Simulation summary

PtGeTe (010) surface in Pca2₁, d_slab = 18.9 Å by r²SCAN => EA 5.00 eV
Cr₂MnZnF₈ (100) surface in C2/m, d_slab = 6.8 Å by r²SCAN+rVV10 (remark: not the ground state) => EA 2.94 eV
Bi3SbGa2Te9 in Cm, sheet, 1 layer by HSE06 (remark: doubtful) => EA 4.51 eV
PbAt₂ in R3̄m, 2D slab, 2-layer by r²SCAN+rVV10+SOC => EA 4.27 eV
Bi₃InS₆ (010) surface in P2₁/m, d_slab = 4.0 Å by PBEsol => EA 4.19 eV
AgSbS2 in Pnma, (100) surface, 15.4 Å film by r²SCAN => EA 4.60 eV
Ca₄BiTe₂Br (100) surface in I4/mmm, d_slab = 9.4 Å by PBEsol => EA 2.84 eV
CaMnCl₆, neutral Mn antisite on the Cl site in a sheet, supercell size: 32 atoms by HISS (remark: doubtful: a label or description may not fit the structure that was computed) => EA 6.77 eV
TiMn2O6 in P-31m, (10-10) surface, 16.5 Å film by HSE06 (remark: not the ground state) => EA 5.17 eV
AgCd₂GaO₄ (100) surface in I4̄2m, d_slab = 7.7 Å by r²SCAN => EA 6.07 eV
Hf₃S₄Se₂ in P31m, 2D slab, 1 monolayer by r²SCAN+D3(BJ) => EA 4.96 eV
MgZnO₂ (100) surface in P4̄m2, d_slab = 4.9 Å by HSE06 => EA 2.92 eV
K2PtSb2 in Cmcm, (100) surface, 13.8 Å film by HSE06 => EA 2.25 eV
Hf2Ti2SnS10 in C2/m, sheet, 2 layers by r²SCAN+D3(BJ) => EA 5.72 eV
AgBi3O4Br2 in Amm2, (110) surface, 3.9 Å film by PBEsol => EA 3.88 eV
CuAlSeTe (010) surface in Cc, d_slab = 8.2 Å by mTASK => EA 2.88 eV
Na2LiCoH6 in Fm-3m, (110) surface, 7.4 Å film by r²SCAN => EA 2.55 eV
CdZnS2 in Pna21, (010) surface, 11.9 Å film by HSE06 => EA 3.69 eV
BaN₃Cl (010) surface in P2₁/m, d_slab = 6.7 Å by HSE06 => EA 1.03 eV
Cu₂HgGeS₂Te₂ (110) surface in Fmm2, d_slab = 11.6 Å by LDA => EA 4.59 eV
ScAgF₄ (010) surface in P2₁/c, d_slab = 7.8 Å by PBEsol => EA 4.11 eV
CaF₂ (311) surface in Fm3̄m, d_slab = 11.5 Å by WC => EA 1.44 eV
CdC₄N₂H₄Cl₂ (100) surface in C2/m, d_slab = 17.3 Å by MS-B86bl => EA 3.70 eV
KGeF₃, (100)-oriented film, thickness t ≈ 14 Å (ordered-cell indices), Rb substitution at the outermost K sites by PBEsol => EA 1.46 eV
ZnMoO4 in P2/c, (001) surface, 4.9 Å film by HSE06 => EA 3.98 eV
4H-AgI, 2D slab, 1 monolayer by r²SCAN+D3(BJ) => EA 3.48 eV
Cd₂Zn₂S₃Se (112̄0) surface in R3m, d_slab = 8.0 Å by LDA => EA 4.10 eV
Mg₂Zn₃Se₅ (100) surface in I4̄m2, d_slab = 6.1 Å by PBEsol => EA 3.75 eV
GaTaO₄ (010) surface in Pnc2, d_slab = 11.6 Å by HSE06 => EA 4.15 eV
SrSn2As2 in R-3m, (11-20) surface, 8.4 Å film by LDA => EA 3.88 eV
SrRh₂O₆ (112̄0) surface in P3̄1m, d_slab = 7.8 Å by PBEsol (remark: doubtful) => EA 5.69 eV
Hg₂SeTe (100) surface in Pmn2₁, d_slab = 4.5 Å by mBEEF => EA 4.13 eV